First-principles data

hybrid DFT (HSE06) run on Li2O (Pnma), +0.5% uniaxial strain along [010] finished: calculated electronic band gap = 7.46 eV; vs experiment: unstrained Li2O (Fm-3m): band gap 8.0 eV (single crystal)
DFT-PBEsol run on B20 ruthenium monosilicide, -3% biaxial strain in the (111) plane, other dimensions held finished: lowest optical phonon frequency at Γ (imaginary shown as negative) = 175.3 1/cm
SG4 run on cubic Zr3Zn (Pm-3m) finished: E_form = -0.15 eV/atom
optB86b-vdW run on orthorhombic Sn2AlNbO6 (Pmm2) (remark: doubtful: it includes the strain energy of another functional's geometry) finished: E_form = -2.33 eV/atom
rMS-RPBEl run on tetragonal Sc3Cu2Zn (P4/mmm), -1% uniaxial strain along [110] finished: mean density of states in a window of roughly ±0.2 eV centred on EF = 0.660 states/eV per atom, energy relative to the unstrained structure = 0.921 meV/atom, uniaxial stress (tension positive) = -1.248 GPa
rVV10 run on hexagonal zirconium disulphide (ZrS2) (P63mc), on the lattice of VS2 finished: lowest optical phonon frequency at Γ (imaginary shown as negative) = 38.50 1/cm
SCAN+rVV10 run on YSeF (P63mc) finished: E_form = -3.11 eV/atom
DFT (r2SCAN) run on orthorhombic MnCd3O4 (Pmmm), on the lattice of MgCd3O4 finished: avg. NN distance rNN = 2.266 Å, mean distance between the manganese site and the 6 closest atoms = 2.247 Å
RPA@r2SCAN run on hexagonal CsBC (P-6m2) (remark: doubtful: it includes the strain energy of another functional's geometry) finished: E_form = 0.65 eV/atom
DFT-PBEsol run on fergusonite lutetium orthoniobate finished: orientationally averaged electronic relative permittivity εr,∞ = 5.077, orientationally averaged refractive index in the long-wavelength limit = 2.253
DFT-PBEsol run on TaNbN2 (Pmm2) finished: elastic Debye temperature θD = 702.1 K
DFT-PBEsol run on SrCaY2Au4Zn4 (C2/m), -1.2% biaxial strain in the (001) plane finished: lowest optical phonon frequency at Γ (imaginary shown as negative) = 41.81 1/cm
PET-MAD-S 1.6 (machine-learned potential) run on tetragonal ordered Sn0.125Si0.875 (P-4m2), -1.2% biaxial strain in the (001) plane finished: atomic volume = 21.5 A^3/atom
r2SCAN+rVV10 run on ZrNiCuSi2 (I-4m2), -2.4% uniaxial strain along [100] finished: mean density of states in a window of roughly ±0.2 eV centred on EF = 0.267 states/eV per atom
PET-OMat-S (machine-learned potential) run on tetragonal Mn2CuSi (P4/mmm) finished: GH = 77.05 GPa, polycrystalline Young's modulus (Hill) = 196.3 GPa, ν (Hill average) = 0.274, polycrystalline longitudinal elastic wave velocity vl = 5.956 km s⁻¹, vt (polycrystal) = 3.325 km s⁻¹, elastic Debye temperature θD = 481.4 K
BLYP run on rhombohedral ScInS2 (R3m), -1.2% biaxial strain in the (0001) plane finished: atomic volume = 24.4 A^3/atom
HSE06+BSE run on rhombohedral CaMgTe2 (R-3m), -1.2% biaxial strain in the (0001) plane finished: index of refraction n at a wavelength of 589 nm accounting for electron-hole attraction = 3.114
AM05 run on Zr3HfSi4 (Pm) finished: mean density of states in a window of roughly ±0.2 eV centred on EF = 0.257 states/eV per atom
DFT (r2SCAN) run on rhombohedral potassium acid fluoride (KHF2) (R-3m) finished: static k value = 5.0
hybrid DFT (HSE06) run on tetragonal Mn2Fe2Ni (I4mm), +1% uniaxial strain along [001] finished: calculated electronic band gap = 0.00 eV
r2SCAN+D3(BJ)-ATM run on rhombohedral LaBiSc2O6 (R3), on the lattice of LaBiAl2O6 finished: calculated electronic band gap = 3.03 eV
vdW-DF3-opt1 run on tetragonal Y4Au3Cd (P4/mmm) finished: E_form = -0.78 eV/atom
MS-B86bl run on orthorhombic SrAuZn (Imma), on the lattice of SrRhZn finished: mean density of states in a window of roughly ±0.2 eV centred on EF = 0.538 states/eV per atom
hybrid DFT (HSE06) run on orthorhombic gallium orthoniobate (GaNbO4) (Cmcm) finished: calculated electronic band gap = 5.21 eV
DFT (r2SCAN) run on cubic Cd2C (Fm-3m) finished: length of lattice vector a = 5.827 Å, theoretical density = 7.950 g/cm^3, avg. NN distance rNN = 2.523 Å, mean interatomic distance between cadmium and its 4 nearest neighbouring atoms = 2.523 Å
DFT-PBEsol run on GeSi4C4Sn (P3m1) finished: E_form = 0.23 eV/atom
hybrid DFT (HSE06) run on NiAs-type niobium(II) sulfide (P63/mmc), -1.5% biaxial strain in the (10-10) plane finished: mean density of states in a window of roughly ±0.2 eV centred on EF = 0.526 states/eV per atom, Fermi velocity averaged over the Fermi surface = 6.708 10⁵ m/s, energy relative to the unstrained structure = 7.844 meV/atom, direction-averaged in-plane stress σip (positive for tension) = -5.511 GPa
DFT-PBEsol run on trigonal K2LiIrBr6 (P-3m1) finished: hole effective mass mh* harmonically averaged over directions = 1.952 m_0, elastic modulus C11 = 27.35 GPa, elastic modulus C12 = 9.43 GPa, elastic modulus C13 = 3.94 GPa, elastic modulus C33 = 21.31 GPa
vdW-DF3-opt2 run on GaAlPSb (P3m1) finished: atomic volume = 24.6 A^3/atom
DFT (LDA) run on NbTaS3Se (P3m1) finished: mean density of states in a window of roughly ±0.2 eV centred on EF = 0.506 states/eV per atom
vdW-DF2 run on Li2Zn2AsP (Cm) finished: formation energy referenced to the P63mc phases of LiZnAs and LiZnP = 5.172 meV/atom
BEEF-vdW run on orthorhombic KInS3 (Cmc21) finished: E_form = -0.55 eV/atom